{"compound": "intermetallic YGa5Al", "space_group": "P4/mmm, tetragonal", "method": "r²SCAN", "mean Bader basin volume (Y) [Å³]": 15.3, "mean Bader basin volume (Ga) [Å³]": 21.3, "mean Bader basin volume (Al) [Å³]": 12.5}